| Compound | Symmetry | Functional | mh* (harmonic average over directions) [m0] |
|---|---|---|---|
| NaLaHf2S6 | Amm2 | RPBE | 0.760 |